Simulation summary

rhombohedral NiCoPt₂O₆ in R3, no. 146 was studied in hybrid DFT (HSE06), where its magnetic moment per atom equals 0.0 μB/atom.
Within DFT (r2SCAN), delafossite YCuO₂ in R3̄m, no. 166 is found to have a magnetic moment per atom of 0.0 μB/atom.
Within DFT (r2SCAN), monoclinic Li₆GdAg₃ in C2/m, no. 12 is found to have a magnetic moment per atom of 0.0 μB/atom.
orthorhombic TaW₂ in Cmcm, no. 63 was studied in DFT (PBE), where its magnetic moment per atom equals 0.0 μB/atom.
Within DFT (r2SCAN), SrCu2PdO4 in P4/mmm is found to have a magnetic moment per atom of 0.0 μB/atom.
hexagonal ordered CsMg₀.₅Hg₀.₅F₃ in P6₃/mmc, no. 194 was studied in HSEsol, where its magnetic moment per atom equals 0.0 μB/atom.
ScIrSi2 in Pnma was studied in DFT (r2SCAN), where its magnetic moment per atom equals 0.0 μB/atom.
rhombohedral Li₃Al₂ in R3̄m, no. 166 was studied in DFT (r2SCAN), where its magnetic moment per atom equals 0.0 μB/atom.
tetragonal ScTaOs₂ in P4/mmm, no. 123 was studied in DFT (r2SCAN), where its magnetic moment per atom equals 0.0 μB/atom.
orthorhombic YBO₃ in Pnma, no. 62 was studied in DFT (PBE), where its magnetic moment per atom equals 0.0 μB/atom.
orthorhombic Ba₅(BO₃)₃Cl in C222₁, no. 20 was studied in DFT (r2SCAN), where its magnetic moment per atom equals 0.0 μB/atom.
orthorhombic Nb₃Mo in Cmmm, no. 65 was studied in DFT (r2SCAN), where its magnetic moment per atom equals 0.0 μB/atom.
Within r²SCAN+rVV10, cubic IrPSe in P2₁3, no. 198 is found to have a magnetic moment per atom of 0.0 μB/atom.
orthorhombic NaAlSn₂ in C222₁, no. 20 was studied in DFT (PBE), where its magnetic moment per atom equals 0.0 μB/atom.
monoclinic Cr₄F₁₁ in C2/c, no. 15 was studied in DFT (r2SCAN), where its magnetic moment per atom equals 0.0 μB/atom.
monoclinic RbCuCl₂ in C2/c, no. 15 was studied in r²SCAN+rVV10, where its magnetic moment per atom equals 0.0 μB/atom.
Within hybrid DFT (HSE06), orthorhombic LaBO₃ in Pnma, no. 62 is found to have a magnetic moment per atom of 0.0 μB/atom.
Within r²SCANh, orthorhombic Pb₂Te₂O₇ in Ima2, no. 46 is found to have a magnetic moment per atom of 0.0 μB/atom.
rhombohedral Gd₂IrPt₃ in R3̄m, no. 166 was studied in DFT (r2SCAN), where its magnetic moment per atom equals 2.4 μB/atom.
Within DFT (r2SCAN), tetragonal V₄Al in I4/m, no. 87 is found to have a magnetic moment per atom of 0.0 μB/atom.
Within DFT (r2SCAN), orthorhombic HfH₂ in Pnma, no. 62 is found to have a magnetic moment per atom of 0.0 μB/atom.
Within DFT (PBE), trigonal MgZr₂H₆ in P3̄m1, no. 164 is found to have a magnetic moment per atom of 0.0 μB/atom.
monoclinic InTiCl₃ in C2/c, no. 15 was studied in r²SCAN+U+rVV10, where its magnetic moment per atom equals 0.0 μB/atom.
monoclinic LaNd₃Fe₄O₁₂ in Pm, no. 6 was studied in r²SCAN+U (remark: 4f moments left out), where its magnetic moment per atom equals 0.0 μB/atom.